Simulation summary

monoclinic MgAg$_5$Ga$_6$ intermetallic (space group C2/m, #12) | DFT-r2SCAN | lightness (L*): 93 | CIELAB a*: 0.00 | colour coordinate b*: 0.00 | chroma in the CIE L*a*b* colour space: 0.00